Ru(CO)3(ads) on O-precovered Ru(0001) with an O areal density of 7.9 × 10^14 cm⁻², slab cell with a surface area of 1.02 nm² by RPBE//rev-vdW-DF2 (remark: the same calculation in rev-vdW-DF2 missed its lab check on clean surfaces; a ligand is bound by another atom than usual) → coverage-induced change in adsorption energy from the clean surface (positive if weaker) 1.10 eV
HCO adsorbed on Rh(211) precovered with 1.7 (Cp) per nm², 1.78 nm² cell by rev-vdW-DF2 (remark: this method missed its lab check on clean surfaces; the search may have missed a lower arrangement of the layer; the clean surface's cell may differ in width) → coverage-induced change in adsorption energy from the clean surface (positive if weaker) -0.01 eV
N2(ads) on Ir(111) with an initial EtCp coverage of 1.9 per nm², slab cell with a surface area of 1.61 nm² by optB88-vdW//rev-vdW-DF2 (remark: the same calculation in rev-vdW-DF2 missed its lab check on clean surfaces; the clean surface's cell may differ in width) → coverage-induced change in adsorption energy from the clean surface (positive if weaker) 0.09 eV
MoBr4 on CH3-precovered Mo(110) (7.1 CH3/nm²), slab cell with a surface area of 1.12 nm² by rev-vdW-DF2 (remark: this method missed its lab check on clean surfaces; an adsorbed state may be short-lived; it may split as it lands) → coverage-induced change in adsorption energy from the clean surface (positive if weaker) 4.73 eV